DFT results

According to PBE0-D3(BJ), the gas-phase reaction MoH4 → MoH3 + H has a d(Mo-H) to the leaving ligand in the reactant of 1.687 Å, a total Wiberg-Mayer bond order to the dissociating ligand of 0.95, a relaxed force constant of the dissociating bond of 214 N/m, a Bader charge of the leaving ligand in the reactant of -0.36 e and a non-ZPE-corrected dissociation energy to fragments in their unrelaxed geometries of 250 kJ mol⁻¹.